Simulation summary

Crystal, Symmetry, System, Method, Remark, Result
strontium yttrium iron oxide (Sr2YFeO5), Cmc2_1, -, r²SCAN+U, without LO-TO splitting, top zone-centre optical mode 651 cm⁻¹
MgGa2TeO6, C2/c, calculated at 600 K, DFT-r2SCAN, -, phonon frequency at which cumulative κ_lat reaches 50% of the total 59 cm⁻¹; phonon frequency at which cumulative κ_lat reaches 90% of the total 177 cm⁻¹
calcium magnesium telluride (Ca3MgTe4), Cmmm, -, DFT-HSE06, -, ε_inf 6.23; index of refraction (n) 2.50; Δn 0.005; below-gap reflectance 0.183; optical polarizability 37.0 Å³ per formula unit
La6MgGe2S14, P3, -, DFT-r2SCAN, -, root-mean-square displacement of La along one axis at 0 K 0.037 Å; root-mean-square displacement of Mg along one axis at 0 K 0.059 Å; root-mean-square displacement of Ge along one axis at 0 K 0.040 Å; root-mean-square displacement of S along one axis at 0 K 0.053 Å
yttrium sulfide (YS2), C2/m, calculated at 300 K, DFT-r2SCAN, -, 100 × F_cubic/F_harmonic at classical thermal displacements 18; four-phonon scattering as a percentage of all scattering of heat-carrying phonons 4; percentage contribution of tunneling to thermal conductivity 2
WMoSe2S2, P-3m1, calculated at 600 K, r²SCAN+rVV10, -, a-axis phonon thermal conductivity κ_ph 42 W/(m K); κ_ph ∥ b 42 W/(m K); lattice thermal conductivity κ_l in the c direction 1.0 W/(m K)
SrGeN2, I-42d, -, DFT-r2SCAN, -, ε_inf 5.27; ionic permittivity 9.13; index of refraction (n) 2.30; Δn 0.109; below-gap reflectance 0.155; optical polarizability 8.04 Å³ per formula unit
CaAl2SiN4, Pmn2_1, -, DFT-r2SCAN, -, maximum longitudinal piezoelectric modulus e 1.12 C m⁻²; longitudinal piezoelectric d constant maximised over direction 4.3 pC/N; max. shear d coefficient 9.1 pC/N; magnitude of d_h 0.1 pC/N; maximum longitudinal piezoelectric voltage coefficient 47.9 mV m/N; largest electromechanical coupling k_t² 4.0 %
SrBi2SnO6, R3, -, DFT-r2SCAN, without LO-TO splitting, top zone-centre optical mode 592 cm⁻¹
magnesium indium bromide (MgInBr3), Pnma, -, r²SCAN+rVV10, without LO-TO splitting, top zone-centre optical mode 294 cm⁻¹
K2(HCO3)F·H2O, P2_1/m, electrons, r²SCAN + SOC, -, Seebeck coefficient at 900 K and a carrier concentration of 1e+18 cm⁻³ -572 uV/K; Seebeck coefficient at 900 K and a carrier concentration of 1e+19 cm⁻³ -375 uV/K; Seebeck coefficient at 900 K and a carrier concentration of 1e+20 cm⁻³ -188 uV/K
cubic antiperovskite Ca3SiO, -, -, HSE06 + SOC, -, intrinsic conductivity per unit relaxation time (σ/τ) at T = 300 K 0.00026 ×10¹⁸ per Ω m s; intrinsic conductivity per unit relaxation time (σ/τ) at T = 600 K 0.064 ×10¹⁸ per Ω m s; intrinsic conductivity per unit relaxation time (σ/τ) at T = 900 K 0.52 ×10¹⁸ per Ω m s
magnesium palladium oxide (Mg2PdO4), Imma, -, r²SCAN + SOC, "The undoped crystal's own electrons and holes change the coefficient by 10 μV/K or more up to 10¹⁹ per cm³ at 900 K, and the second set's often at heavier doping and lower temperature too. Those values hang on the gap, and on giving electrons and holes the same relaxation time. r2SCAN usually makes a gap too narrow. HSE06 gives these bands a gap of 2.47 eV", Seebeck coefficient S of the undoped material at 600 K -384 uV/K; Seebeck coefficient S of the undoped material at 900 K -256 uV/K
AgAlSeS, I2_12_12_1, holes, HSE06 + SOC, -, Seebeck coefficient at 600 K and a carrier concentration of 1e+18 cm⁻³ 763 uV/K; Seebeck coefficient at 600 K and a carrier concentration of 1e+19 cm⁻³ 564 uV/K; Seebeck coefficient at 600 K and a carrier concentration of 1e+20 cm⁻³ 369 uV/K; Seebeck coefficient at 600 K and a carrier concentration of 1e+21 cm⁻³ 184 uV/K
NaAlTe2, I4/mcm, at 300 K, r²SCAN+rVV10, -, 100 × F_cubic/F_harmonic at classical thermal displacements 21; four-phonon scattering as a percentage of all scattering of heat-carrying phonons 32; percentage contribution of tunneling to thermal conductivity 14
ordered Mg2Ge0.5Si0.5, R-3m, -, DFT-r2SCAN, -, root-mean-square displacement of Mg along one axis at 298 K 0.098 Å; root-mean-square displacement of Ge along one axis at 298 K 0.082 Å; root-mean-square displacement of Si along one axis at 298 K 0.083 Å